Compound & Symmetry & Case & Method & Remark & Result \\
\hline
Si$_{0.5}$Ge$_{0.5}$(100)(2×1) at 1 ML Cl coverage (one Cl on each dimer atom) & - & BCl3 adsorbed, 1.22 nm² cell & HSE06-D3(BJ)//r²SCAN+rVV10 & not checked against measurements; one random arrangement of the alloy & adsorption energy of the intact molecule, negative when bound -0.31 eV \\
amorphous SiO$_{2}$ with 4.1×10¹⁴ OH/cm² & - & reaction [C2H3O2]* + HfCpCl3 → Cl* + [C2H3O2]Hf(C5H5)Cl2 (HfCpCl3 = trichloro(cyclopentadienyl)hafnium) at a full inhibitor layer of acetic acid (bound by AcOH + OH* → C2H3O2* + H2O; 3.4 per nm²), less one molecule per cell,, 1.45 nm² cell & r²SCAN+rVV10 & not checked against measurements; one patch of a glass that a learned potential made; the slab has a lower form & reaction energy before product desorption, relative to the separated reactants -0.71 eV; ΔE$_{rxn}$ (separated reactants → separated products) 0.25 eV \\
a-InGaZnO$_{4}$ obtained at a quenching rate of 3 K ps⁻¹ & - & O atom (of a hydroxyl; neighbours Zn at 2.05 Å (which has 5 O), Zn at 2.08 Å (5 O), In at 2.34 Å (5 O); H at 0.973 Å; 0.97 Å from the defect) at interstitial H (charge +1; as a hydroxyl; nearest metals Zn at 2.5 Å, Zn at 2.6 Å, In at 2.7 Å, Zn at 2.9 Å and Zn at 3.0 Å) & DFT (r2SCAN) & such values missed their lab check; a learned potential made the glass & ¹⁷O quadrupole coupling C_Q (eQV_zz/h) -6.49 MHz; electric-field-gradient (EFG) asymmetry η 0.54 \\
CsCl-type TiBe & - & r2SCAN structure & HSE06 + Boltzmann transport with a constant mean free path & the same calculation in r2SCAN missed its lab check; it may really have a gap in this method & weak-field ordinary Hall coefficient at 295 K 18.2 ×10⁻¹⁰ m³/C \\
alpha-tantalum hemicarbide & P$\bar{3}$m1, trigonal & - & PBEsol + Boltzmann transport with electron-phonon scattering & the same calculation in r2SCAN missed its lab check on Hall coefficients for a constant mean free path & ordinary low-field Hall coefficient R$_{H}$ for B ∥ a at 295 K (negative for electrons) -28.0 ×10⁻¹⁰ m³/C; ordinary weak-field Hall coefficient at 295 K with the field along the c axis (negative for electron-like carriers) -20.1 ×10⁻¹⁰ m³/C; 295 K ordinary Hall coeff. (low field, avg. over directions, − for electrons, + for holes) -25.4 ×10⁻¹⁰ m³/C; 295 K Hall mobility calculated from directional means (phonon scattering only) 180 cm² V⁻¹ s⁻¹ \\
bare In0.5Ga0.5As(110) & - & etch step *InCl2 + Cl2(g) → *InCl2-Cl + Cl (on 1 As and 1 In) (Cl2 splitting its Cl-Cl bond; once the site has reacted with 2 Cl2), 1.46 nm² cell & rev-vdW-DF2//r²SCAN+rVV10 & not checked against measurements; the alloy is an ordered stand-in & energy of the lowest-lying product found for the same dissociation relative to the separated reactants (connectivity may differ from that written) -2.51 eV \\
1T-hafnium disulphide & - & germanium substituting for hafnium (GeHf) & r²SCAN+rVV10 with HSE06 band edges & a charge may not be stable & q$_{max}$ (stable charge states) 2 e \\
HfH$_{2}$F + F channel of gas-phase HfH$_{2}$F$_{2}$ dissociation & - & - & B2GP-PLYP-D3(BJ)//ωB97X-D3(BJ) & not checked against measurements; a structure keeps a stray imaginary mode & BDE at 0 K 7.26 eV \\
bare Co(0001) surface & - & reaction SiMe3* → SiMe2* + Me* (further dissociation; following SiMe3(NMe2) → SiMe3* + NMe2*; the grafted Si is bonded to three Co of the surface), 0.84 nm² cell & r²SCAN+rVV10 & not checked against measurements & reaction energy 0.26 eV; ΔE$_{rxn}$, product at the best site found -0.10 eV \\
O vacancy near the amorphous Al$_{2}$O$_{3}$/amorphous SiO$_{2}$ interface & - & 2.6 Å into the amorphous Al2O3 from interface 1, at a site bonded to 3 Al & DFT (r2SCAN) & one site in one model; the same calculation in HSE06 missed its lab check & U_eff (q = 0) 1.94 eV \\
silicon & - & complex of a substitutional aluminum impurity and a substitutional gold impurity (AlSi–AuSi), charge -2, atom: Si with 3 Si at 2.32 to 2.36 Å and 1 Au at 2.36 Å, 2.4 Å from the defect & r²SCAN ΔSCF & such values missed their lab check; one k-point can split like atoms by about 0.3 eV; the frozen core may make Si's shifts 10 to 20% too large & change in silicon 2p binding energy from its perfect-crystal value -1.12 eV; initial-state contribution to the Si 2p core-level shift relative to the perfect crystal -1.04 eV; final-state term of the Si 2p CLS (referenced to the defect-free bulk) -0.08 eV \\
amorphous hydrogenated silicon carbonitride (a-SiCN:H) containing 21 at.% hydrogen (Si$_{46}$N$_{32}$C$_{26}$H$_{28}$ model) & - & reaction Si-H + H2O → Si-OH + H2 of one molecule with one Si-H bond, at one 1.46 Å bond picked as typical, with the attacked Si bonded to 1 H and 3 N, and the leaving H to 1 Si & r²SCAN on r²SCAN+rVV10 geometries & the same calculation in r2SCAN+rVV10 missed its lab check on reaction energies; the glass is a bond-switching model; this glass's gap and easiest reactions may be those of defects & reaction energy ΔE (from the isolated molecule and bare glass, byproduct released as gas, negative if favorable) -0.72 eV \\
amorphous HfO$_{2}$ with 6.7×10¹⁴ OH/cm² & - & reaction Hf(NMe2)4 → HfC8H24N4(H)* (in which the surface's O-H bond parts, with what it took from the surface in brackets; Hf(NMe2)4 = tetrakis(dimethylamido)hafnium) at a full inhibitor layer of trimethoxy(phenyl)silane (bound by SiPh(OMe)3 + H* → SiC8H11O2* + CH4O; 2.5 per nm²), less one molecule per cell,, 1.19 nm² cell & ωB97M-V//r²SCAN+rVV10 & not checked against measurements; a product has no bond to the surface, and might desorb; one patch of a glass that a learned potential made; the reference layer relaxed to a lower form & reaction energy before product desorption, relative to the separated reactants -0.63 eV \\
amorphous In-Ga-Zn-O (In:Ga:Zn = 10:1:1) & - & O atom (neighbours In at 2.16 Å (which has 6 O), In at 2.19 Å (5 O), In at 2.21 Å (5 O), In at 2.41 Å (6 O); 1.77 Å from the defect) at an O vacancy (charge +2; the missing O was bonded to 3 In; nearest metals In at 1.7 Å, In at 2.3 Å, In at 2.4 Å, In at 3.1 Å and In at 3.3 Å), 1 eV broadening, energy scale calibrated to ZnO's measured peak & r²SCAN with half a core hole & such values missed their lab check; a learned potential made the glass; includes a lasting rearrangement of the glass & O K-edge absorption threshold (taken at a cross-section of 0.25 Mb) 531.11 eV; centroid energy of the O K-edge absorption spectrum between 528 and 548 eV 537.99 eV; O K-edge XANES peak energy (peak 1 of 3) 533.3 eV; O K-edge absorption peak energy (2nd of 3 peaks) 535.9 eV; hν at O K-edge XAS peak 3 of 3 538.1 eV \\
Si dangling bond back-bonded to one Ge, one O and one Si near the interface of HfO$_{2}$/SiO$_{2}$ on Si$_{0.5}$Ge$_{0.5}$(001) pseudomorphically strained to Si & - & 0.4 Å into the Si0.5Ge0.5 from interface 4, the lower (001) face of Si0.5Ge0.5 against SiO2, total charge +1, reaction: Si-H + H on an anion → bare Si + H2 & HSE06 + transition-state theory with a kT/h prefactor & one path at one site in one model; the reactants have a lower arrangement; this method missed its lab check & log10 k$_{f}$ (k$_{f}$ in s⁻¹, ZPE-corrected) at 125 °C 4.1; log10 k$_{f}$ (k$_{f}$ in s⁻¹, ZPE-corrected) at 400 °C 7.9 \\
clean TiN (100) facet & - & reaction RuO4 → RuO3* + O* at a full inhibitor layer of 1,3-dimethylimidazol-2-ylidene (bound by IMe → C5H7N2* + ½ H2; 3.4 per nm²), 1.78 nm² cell & optB88-vdW//r²SCAN+rVV10 & not checked against measurements; its electronic state is in doubt; other bonds change too & reaction energy before product desorption, relative to the separated reactants -5.56 eV \\